AM05 predicts that Cr3AgO8 (chromium silver oxide) (C2/m, monoclinic) has a total magnetic moment per atom of 0.25 μB/atom. DFT (LDA) predicts that TiNiCo2 intermetallic (P4/mmm, tetragonal) (pressure: 7.5 GPa) has a total magnetic moment per atom of 0.20 μB/atom. mBEEF predicts that PuIn2 intermetallic (Fd-3m, cubic) has a total magnetic moment per atom of 2.09 μB/atom. TM gives Rh3Ni intermetallic (R-3m, rhombohedral) a total magnetic moment per atom of 0.21 μB/atom. DFT-r2SCAN predicts that Ru2CoAl2 intermetallic (I4/mmm, tetragonal) has a total magnetic moment per atom of 0.63 μB/atom. vdW-DF-cx gives FeCu2Au intermetallic (R-3m, rhombohedral) a total magnetic moment per atom of 0.68 μB/atom. WC predicts that Fe2Au6Ni intermetallic (C2/m, monoclinic) has a total magnetic moment per atom of 0.76 μB/atom. DFT-HSE06 predicts that NiPd2 (C2/m) (at 16 GPa) has a total magnetic moment per atom of 0.58 μB/atom. PBEsol+SOC gives MnIr2Al3 intermetallic (P4/mmm, tetragonal) ((110)-plane biaxial strain: -3.6%) a total magnetic moment per atom of 0.24 μB/atom. DFT-r2SCAN gives RbKCu2F6 (I422) (at 4 GPa) (remark: doubtful) a total magnetic moment per atom of 0.00 μB/atom. DFT-PBEsol predicts that Rb2CuNiCl6 (rubidium copper nickel chloride) (P-3m1, trigonal) has a total magnetic moment per atom of 0.20 μB/atom. PBE+U predicts that AgCoTiO4 (silver cobalt titanium oxide) (Pnma, orthorhombic) has a total magnetic moment per atom of 0.00 μB/atom.